Computed values

Q: What does DFT (PBE) give for Cd2SeTe (R-3m)?
A: The volume is 26.4 Å³/atom.

Q: What does DFT (PBEsol) give for Cr3Fe3GaBi (Pm) (-4.5% uniaxial strain along [100]) (remark: doubtful)?
A: The volume is 13.0 Å³/atom.

Q: What does MACE-MPA-0 (machine-learned potential) give for WReO6 (Pmma)?
A: The volume is 14.0 Å³/atom.

Task: estimate the MACE-MPA-0 (machine-learned potential) result for NbAlN2 (P-3m1).
Answer: volume 9.9 Å³/atom

Task: estimate the PET-OMat-S (machine-learned potential) result for TiC2 (P6/mmm) (remark: doubtful: it relaxed to a cell whose proportions differ from the given one's by over 8%).
Answer: volume 8.5 Å³/atom

Q: What does DFT (PBE) give for ZrWSi2 (Pmmm)?
A: The volume is 16.2 Å³/atom.

Task: estimate the DFT (PBEsol) result for ZnHgSeTe (Pmm2).
Answer: volume 28.2 Å³/atom

Q: What does PET-OMat-S (machine-learned potential) give for Ga3AlP2As2 (R3m)?
A: The volume is 22.2 Å³/atom.